{"formula": "intermetallic Y5Rh4In", "sg": "#123", "xc": "r2SCAN", "real part of the dielectric function at 633 nm": -2.4, "absorptive part ε_2 of the complex permittivity for 633 nm light": 11}